Computed values

compound; symmetry; method; result
Sr2NI; P63/mmc; r²SCAN+rVV10; calculated min. direct gap (incl. SOC) 2.30 eV
NaTlPuCl6; P-31c; r²SCAN+U; net magnetization 0.44 μB/atom